First-principles data

[AM05] La2ScTiO6 (space group #225): D(E) averaged from about 0.2 eV below to about 0.2 eV above EF = 0.408 states/eV per atom
[rev-vdW-DF2] PtSeTe (space group #156), -3.6% biaxial strain in the (10-10) plane, other dimensions held: D(E) averaged from about 0.2 eV below to about 0.2 eV above EF = 0.355 states/eV per atom, average of the two in-plane principal stresses (tension taken as positive) = -7.059 GPa